{"formula": "TiV2O7", "sg": "Pna21, orthorhombic", "xc": "r²SCAN+U", "formation energy [eV per atom]": -2.58}
{"formula": "Sc2Mg7N", "sg": "P-3m1, trigonal", "xc": "DFT (r2SCAN)", "magnetization M [μB/atom]": 0.00}
{"formula": "Mn3Bi2Sb", "sg": "P63/mmc", "case": "(10-10) surface", "xc": "DFT (r2SCAN)", "work function [eV]": 4.43}
{"formula": "LiAsTe2", "sg": "R-3, rhombohedral", "xc": "DFT (r2SCAN)", "bulk modulus [GPa]": 15}
{"formula": "ditantalum carbide (Ta2C)", "sg": "Pnnm, orthorhombic", "xc": "r²SCAN, from the optical spectrum", "conduction-electron plasma energy [eV]": 3.36}
{"formula": "RhTe2", "sg": "C2/m", "xc": "vdW-DF-cx", "magnetization M [μB/atom]": 0.00}
{"formula": "Au2In3", "sg": "P63/mmc", "case": "(20-21) surface", "xc": "DFT (r2SCAN)", "specific surface energy [J m-2]": 0.74}
{"formula": "Li6BeO4(31-2) surface", "sg": "C2/c, monoclinic", "xc": "DFT (r2SCAN)", "specific surface energy [J m-2]": 0.49}